Computed values

CCSD(T)//ωB97X-D3(BJ) run on the gas-phase dissociation Ni(CO)(PH3) → Ni(CO) + PH3 (remark: not checked against measurements; some of this molecule's thresholds have a large triples correction) finished: bond dissociation energy at 0 K = 1.55 eV
r2SCAN run on quartz (silicon dioxide) in P3_221, nearest-neighbor As_Si–Va_O pair, total magnetization (μB): 1 for q = +2, 0 for q = +1, metastable minimum for q = +1 (remark: it has rearranged away from the named sites; an unsure charge correction; such values missed their lab check) finished: effective phonon energy (charge +2, along the +2/+1 configuration coordinate) = 30 meV, relaxation energy (charge +1, from the geometry of charge +2) = 1.25 eV, Huang Rhys factor (charge +1, from the geometry of charge +2) = 30, effective phonon energy (charge +1, along the +2/+1 configuration coordinate) = 33 meV, emission width at 0 K (electron capture at charge +2) = 0.64 eV